Within PBEsol, CdCo2SiO6 (space group P-3m1) is found to have an enthalpy of formation of -1.2 eV per atom.
InGaAl2Sb4 (space group P-42m) was studied in PBE, where its enthalpy of formation equals -0.1 eV per atom.
Within LDA, ZrVSe4 (space group Pc) is found to have an enthalpy of formation of -0.9 eV per atom.
KYHf2Se6 (space group Amm2) was studied in PBEsol, where its enthalpy of formation equals -1.3 eV per atom.
Within SevenNet-l3i5 (machine-learned potential), NaCuTaNbO6 (space group R3) is found to have an enthalpy of formation of -2.2 eV per atom.
Within PBEsol, GeSi11 (space group R3) (remark: doubtful: it includes the strain energy of another functional's geometry) is found to have an enthalpy of formation of 0.0 eV per atom.
NbSiO4 (space group P2) was studied in revTPSS (remark: doubtful: it includes the strain energy of another functional's geometry), where its enthalpy of formation equals -2.3 eV per atom.
Within SevenNet-l3i5 (machine-learned potential), Cr2PI (space group Pmn21) (remark: doubtful) is found to have an enthalpy of formation of -0.2 eV per atom.